Simulation summary

We ran diffusion Monte Carlo on cohesion (with LDA's fixed nodes, against r2SCAN) on cesium hexafluorozirconate (Cs2ZrF6) [P-3m1, trigonal] and found that its change in cohesive energy on going from DFT to diffusion QMC is 0.02 eV per atom.

We ran diffusion Monte Carlo on cohesion (with LDA's fixed nodes, against r2SCAN) on Ba2TeCl2 [P-3m1, trigonal] and found that its change in cohesive energy on going from DFT to diffusion QMC is 0.07 eV per atom.

When Ca(PF6)2 [P-4m2] is calculated with diffusion Monte Carlo on cohesion (with LDA's fixed nodes, against r2SCAN+rVV10), the change in cohesive energy on going from DFT to diffusion QMC is -0.07 eV per atom.

We ran diffusion Monte Carlo on cohesion (with LDA's fixed nodes, against r2SCAN+rVV10) on Sb2Si3O9 [P63/m, hexagonal] and found that its change in cohesive energy on going from DFT to diffusion QMC is -0.10 eV per atom.

When MgBeSe2 [I-42d] is calculated with diffusion Monte Carlo on cohesion (with LDA's fixed nodes, against r2SCAN), the change in cohesive energy on going from DFT to diffusion QMC is -0.05 eV per atom.

We ran diffusion Monte Carlo on cohesion (with LDA's fixed nodes, against r2SCAN) on CsSi2O5H [C2/m, monoclinic] and found that its change in cohesive energy on going from DFT to diffusion QMC is 0.02 eV per atom.

When AlSI [P21/m, monoclinic] is calculated with diffusion Monte Carlo on cohesion (with LDA's fixed nodes, against r2SCAN), the change in cohesive energy on going from DFT to diffusion QMC is 0.06 eV per atom.

When huntite CaMg3C4O12 is calculated with diffusion Monte Carlo on cohesion (with LDA's fixed nodes, against r2SCAN), the change in cohesive energy on going from DFT to diffusion QMC is -0.09 eV per atom.

When CaMgS2 (calcium magnesium sulfide) [R-3m, rhombohedral] is calculated with diffusion Monte Carlo on cohesion (with LDA's fixed nodes, against r2SCAN), the change in cohesive energy on going from DFT to diffusion QMC is -0.11 eV per atom.

When yttrium(III) selenide (Y2Se3) [Fddd, orthorhombic] is calculated with diffusion Monte Carlo on cohesion (with LDA's fixed nodes, against r2SCAN+rVV10), the change in cohesive energy on going from DFT to diffusion QMC is 0.02 eV per atom.

We ran diffusion Monte Carlo on cohesion (with LDA's fixed nodes, against r2SCAN+rVV10) on antimony selenoiodide (SbSeI) [Pnma, orthorhombic] and found that its change in cohesive energy on going from DFT to diffusion QMC is -0.20 eV per atom.

We ran diffusion Monte Carlo on cohesion (with LDA's fixed nodes, against r2SCAN) on Y4Al4O11 (yttrium aluminum oxide) [P1, triclinic] and found that its change in cohesive energy on going from DFT to diffusion QMC is 0.09 eV per atom.

We ran diffusion Monte Carlo on cohesion (with LDA's fixed nodes, against r2SCAN) on KF [Fm-3m] and found that its change in cohesive energy on going from DFT to diffusion QMC is 0.03 eV per atom.

When Cs2KMg2F7 (cesium potassium magnesium fluoride) [I4/mmm, tetragonal] is calculated with diffusion Monte Carlo on cohesion (with LDA's fixed nodes, against r2SCAN), the change in cohesive energy on going from DFT to diffusion QMC is 0.02 eV per atom.

We ran diffusion Monte Carlo on cohesion (with LDA's fixed nodes, against r2SCAN) on Li5SbO5 [C2/m, monoclinic] and found that its change in cohesive energy on going from DFT to diffusion QMC is 0.05 eV per atom.

When CaBeO2 (calcium beryllium oxide) [P3121, trigonal] is calculated with diffusion Monte Carlo on cohesion (with LDA's fixed nodes, against r2SCAN), the change in cohesive energy on going from DFT to diffusion QMC is -0.20 eV per atom.

We ran diffusion Monte Carlo on cohesion (with LDA's fixed nodes, against r2SCAN) on NaAlPH [P3m1] and found that its change in cohesive energy on going from DFT to diffusion QMC is -0.01 eV per atom.

When Mg2TeO5 [C2/c, monoclinic] is calculated with diffusion Monte Carlo on cohesion (with LDA's fixed nodes, against r2SCAN), the change in cohesive energy on going from DFT to diffusion QMC is -0.21 eV per atom.

When Li6MgI8 (lithium magnesium iodide) [Fm-3m, cubic] is calculated with diffusion Monte Carlo on cohesion (with LDA's fixed nodes, against r2SCAN), the change in cohesive energy on going from DFT to diffusion QMC is 0.09 eV per atom.

When Rb2AsS3 [P21/c] is calculated with diffusion Monte Carlo on cohesion (with LDA's fixed nodes, against r2SCAN), the change in cohesive energy on going from DFT to diffusion QMC is -0.02 eV per atom.

When RbTe4 [Pbcm] is calculated with diffusion Monte Carlo on cohesion (with LDA's fixed nodes, against r2SCAN+rVV10), the change in cohesive energy on going from DFT to diffusion QMC is -0.17 eV per atom.

We ran diffusion Monte Carlo on cohesion (with LDA's fixed nodes, against r2SCAN) on Be2TeSe [P-4m2, tetragonal] and found that its change in cohesive energy on going from DFT to diffusion QMC is -0.12 eV per atom.

When boron subphosphide (B6P) [R-3m, rhombohedral] is calculated with diffusion Monte Carlo on cohesion (with LDA's fixed nodes, against r2SCAN), the change in cohesive energy on going from DFT to diffusion QMC is -0.16 eV per atom.

We ran diffusion Monte Carlo on cohesion (with LDA's fixed nodes, against r2SCAN) on Sr3Sc2O6 (strontium scandium oxide) [I4/mmm, tetragonal] and found that its change in cohesive energy on going from DFT to diffusion QMC is -0.10 eV per atom.

When dihydroxyaluminum sodium carbonate (NaAl(CO3)(OH)2) [Imma, orthorhombic] is calculated with diffusion Monte Carlo on cohesion (with LDA's fixed nodes, against r2SCAN), the change in cohesive energy on going from DFT to diffusion QMC is -0.02 eV per atom.

We ran diffusion Monte Carlo on cohesion (with LDA's fixed nodes, against r2SCAN) on SiI2Cl [C2/m] and found that its change in cohesive energy on going from DFT to diffusion QMC is 0.05 eV per atom.

We ran diffusion Monte Carlo on cohesion (with LDA's fixed nodes, against r2SCAN) on LiCl [P63mc] and found that its change in cohesive energy on going from DFT to diffusion QMC is 0.09 eV per atom.

We ran diffusion Monte Carlo on cohesion (with LDA's fixed nodes, against r2SCAN) on lithium iodate (LiIO3) [Pna21, orthorhombic] and found that its change in cohesive energy on going from DFT to diffusion QMC is -0.11 eV per atom.

When yttrium oxytelluride (Y2O2Te) [I4/mmm, tetragonal] is calculated with diffusion Monte Carlo on cohesion (with LDA's fixed nodes, against r2SCAN), the change in cohesive energy on going from DFT to diffusion QMC is 0.13 eV per atom.

We ran diffusion Monte Carlo on cohesion (with LDA's fixed nodes, against r2SCAN) on KCaP3O9 [P-6c2] and found that its change in cohesive energy on going from DFT to diffusion QMC is -0.05 eV per atom.

When lithium disilicate (Li2Si2O5) [Ccc2, orthorhombic] is calculated with diffusion Monte Carlo on cohesion (with LDA's fixed nodes, against r2SCAN+rVV10), the change in cohesive energy on going from DFT to diffusion QMC is -0.04 eV per atom.

We ran diffusion Monte Carlo on cohesion (with LDA's fixed nodes, against r2SCAN) on Mg6SiO8 [Fm-3m] and found that its change in cohesive energy on going from DFT to diffusion QMC is -0.09 eV per atom.